Calculated properties

gas-phase reaction of Ru(CH2CHCH2)2 with N2H4 giving the oxidative-addition product Ru(CH2CHCH2)2(NH2)2
functional: ωB97M-V//ωB97X-D3(BJ)
remark: this method missed its lab check on transition metals' reaction enthalpies
enthalpy of reaction at 298 K: -160.7 kJ/mol
ΔG of reaction at 100 °C and 1 bar: -90.6 kJ/mol
ΔG of reaction at 200 °C and 1 bar: -72.4 kJ/mol
ΔG of reaction at 300 °C and 1 bar: -54.6 kJ/mol
ΔG of reaction at 400 °C and 1 bar: -37.2 kJ/mol

gas-phase reaction Hf(MeCp)2(CH3)2 + Si(OH)(CH3)(OSiH3)2 → Hf(OSi(CH3)(OSiH3)2)(MeCp)2(CH3) + CH4, second reactant: a molecular model of a silanol beside a methyl; surface modeled: a low-k organosilicate
functional: PW6B95-D3(BJ)//ωB97X-D3(BJ)
remark: not checked against measurements
enthalpy of reaction at 298 K: -220.1 kJ/mol

the gas-phase insertion MoI4 + SiF2 → Mo(SiF2I)I3
functional: PW6B95-D3(BJ)//ωB97X-D3(BJ)
remark: the same calculation in ωB97M-V missed its lab check on transition metals' reaction enthalpies
enthalpy of reaction at 298 K: -116.9 kJ/mol

gas-phase abstraction by H from Nb(N(CH3)2)5, giving Nb(CH3NCH2)(N(CH3)2)4 + H2
functional: r²SCAN-D4//ωB97X-D3(BJ)
remark: the same calculation in ωB97M-V missed its lab check on transition metals' reaction enthalpies
enthalpy of reaction at 298 K: -92.2 kJ/mol

metathesis reaction In(CH3)3 + GeH4 → InH(CH3)2 + GeH3CH3 in the gas phase
functional: CCSD(T)//ωB97X-D3(BJ)
remark: not checked against measurements
enthalpy of reaction at 298 K: -4.8 kJ/mol

gas-phase insertion Ti(CH3)2Cp2 + SiH2 → Ti(SiH2CH3)(CH3)Cp2
functional: PBE0-D3(BJ)//ωB97X-D3(BJ)
remark: the same calculation in ωB97M-V missed its lab check on transition metals' reaction enthalpies
enthalpy of reaction at 298 K: -302.8 kJ/mol

the gas-phase ligand exchange Rh(CH3)F5 + Al(CH3)3 → Rh(CH3)2F4 + Al(CH3)2F
functional: r²SCAN-D4//ωB97X-D3(BJ)
remark: not checked against measurements; a species has a lower, rearranged form; a species is a high-lying quartet, not what would really form
enthalpy of reaction at 298 K: -315.4 kJ/mol

protonolysis channel of the gas-phase Ti(CH3)Cl3 + (CH3)2NNH2 reaction leading to Ti(CH3N(CH3)NH)Cl3 + CH4
functional: ωB97M-V//ωB97X-D3(BJ)
remark: this method missed its lab check on transition metals' reaction enthalpies
enthalpy of reaction at 298 K: -161.6 kJ/mol
ΔG of reaction at 100 °C and 1 bar: -146.1 kJ/mol
ΔG of reaction at 200 °C and 1 bar: -141.4 kJ/mol
ΔG of reaction at 300 °C and 1 bar: -136.7 kJ/mol
ΔG of reaction at 400 °C and 1 bar: -131.8 kJ/mol

the gas-phase protolysis W((CH3)3CN)2(N(CH3)2)2 + N2H4 → W((CH3)3CN)2(N(CH3)2)(NH2NH) + HN(CH3)2
functional: ωB97M-V//ωB97X-D3(BJ)
remark: this method missed its lab check on transition metals' reaction enthalpies
enthalpy of reaction at 298 K: 3.7 kJ/mol
ΔG of reaction at 100 °C and 1 bar: -0.7 kJ/mol
ΔG of reaction at 200 °C and 1 bar: -2.4 kJ/mol
ΔG of reaction at 300 °C and 1 bar: -4.1 kJ/mol
ΔG of reaction at 400 °C and 1 bar: -5.9 kJ/mol

gas-phase protolysis TaH3Cp2 + PH3 → TaH2(PH2)Cp2 + H2
functional: ωB97M-V//ωB97X-D3(BJ)
remark: this method missed its lab check on transition metals' reaction enthalpies
enthalpy of reaction at 298 K: -15.8 kJ/mol
ΔG of reaction at 100 °C and 1 bar: -2.5 kJ/mol
ΔG of reaction at 200 °C and 1 bar: 0.7 kJ/mol
ΔG of reaction at 300 °C and 1 bar: 3.7 kJ/mol
ΔG of reaction at 400 °C and 1 bar: 6.4 kJ/mol

gas-phase reaction Hf(CH3O)(MeCp)2(CH3) + Si(O)(OSiH3)2 → Hf(OSi(CH3)(OSiH3)2)(CH3O)(MeCp)2, second reactant: a molecular model of a silanone, which is an Si=O; surface modeled: silica
functional: PW6B95-D3(BJ)//ωB97X-D3(BJ)
remark: not checked against measurements
enthalpy of reaction at 298 K: -394.6 kJ/mol

gas-phase conversion of SiH3N(CH3)2 to SiH3SCH3 via protonolysis by CH3SH with release of HN(CH3)2
functional: CCSD(T)//ωB97X-D3(BJ)
enthalpy of reaction at 298 K: -2.8 kJ/mol

the gas-phase oxidative addition Ir(EtCp)(CO) + HCl → IrH(EtCp)Cl(CO)
functional: PW6B95-D3(BJ)//ωB97X-D3(BJ)
remark: the same calculation in ωB97M-V missed its lab check on transition metals' reaction enthalpies; strong spin-orbit coupling is left out
enthalpy of reaction at 298 K: -240.6 kJ/mol

gas-phase conversion of Si(CH3)4 to Si(CH3)3(OCH3) via protonolysis by CH3OH with release of CH4
functional: PW6B95-D3(BJ)//ωB97X-D3(BJ)
enthalpy of reaction at 298 K: -110.1 kJ/mol

protonolysis channel of the gas-phase TaI5 + (CH3)2NNH2 reaction leading to Ta(CH3N(CH3)NH)I4 + HI
functional: PBE0-D3(BJ)//ωB97X-D3(BJ)
remark: the same calculation in ωB97M-V missed its lab check on transition metals' reaction enthalpies
enthalpy of reaction at 298 K: -36.7 kJ/mol

the gas-phase silylation GaF3 + Si2Cl6 → Ga(SiCl3)F2 + SiCl3F
functional: CCSD(T)//ωB97X-D3(BJ)
remark: not checked against measurements
enthalpy of reaction at 298 K: -96.6 kJ/mol